formula; space group; system; method; remark; result
D022 MoNi₃; I4/mmm; -; EAM (force field); -; lowest zone-centre optic mode frequency (negative when imaginary) 139.5 cm-1
AgB₂Cu₄Pd₁₁; P4/mmm; mid pair; GGA-PBEsol; doubtful; E_int of the pair (< 0 for attraction) 0.158 eV